DFT results

Task: estimate the r2SCAN result for TiMo2Se6 (P3m1) (remark: doubtful: it includes the strain energy of another functional's geometry).
Answer: heat of formation -0.87 eV atom⁻¹

Task: estimate the PBEsol result for Cu$_{2}$In (I4/mmm).
Answer: heat of formation 0.04 eV atom⁻¹
Experimentally, Cu2In (η, P63/mmc) has a formation enthalpy of -24 kJ/mol.